Calculated properties

Q: What does HSE06@PBE give for the (11-20) surface of wurtzite GaP in P63mc (9.7 Å film)?
A: The IP is 5.91 eV.
As measured, GaP (F-43m) has an ionisation energy of 5.83 eV (photothreshold).

Q: What does optB88-vdW give for a (010) slab of Ta2O5 in Cmmm, #65 (6.6 Å thick)?
A: The IP is 5.69 eV.